r2SCAN gives a Ga atom (bonded to 5 O at 1.83 to 2.19 Å) in amorphous Ga-Zn-O with Ga:Zn = 2:1 (defect-free, melt-quenched sample 4) (remark: such values missed their lab check; a learned potential made the glass) a gallium-71 quadrupolar coupling C_Q of -24.5 MHz and an EFG asymmetry parameter η of 0.36.
HSE06 on r2SCAN geometries gives a Ga atom (bonded to 4 O at 1.85 to 1.88 Å) (the higher in coupling of 2 such) in amorphous In-Ga-O with In:Ga = 1:2 (defect-free, melt-quenched sample 3) (remark: such values missed their lab check; a learned potential made the glass) a gallium-71 quadrupolar coupling C_Q of 17.1 MHz.
HSE06 on r2SCAN geometries predicts that a Ga atom (bonded to 5 O; 3.47 Å from the defect) at interstitial H (charge -1; as a hydroxyl; nearest metals Zn at 2.3 Å, Ga at 2.3 Å, In at 2.5 Å, Ga at 2.8 Å and Ga at 3.0 Å) in amorphous In-Ga-Zn oxide (In:Ga:Zn = 1:4:1) (remark: such values missed their lab check; a learned potential made the glass; metals trap two of the electrons, and in HSE06 such forms are almost never as stable as charge +1) has a gallium-71 quadrupolar coupling C_Q of 9.7 MHz.
r2SCAN gives a Ga atom (bonded to 4 O; 2.06 Å from the defect) at an O vacancy (charge 0; the missing O was bonded to 1 In and 2 Ga; nearest metals In at 1.6 Å, Ga at 1.8 Å, Ga at 2.1 Å, In at 2.9 Å and In at 3.6 Å) in amorphous phase of In-Ga-Zn-O with 2:3:1 cation stoichiometry (remark: such values missed their lab check; a learned potential made the glass) a gallium-71 quadrupolar coupling C_Q of -22.1 MHz and an EFG asymmetry parameter η of 0.83.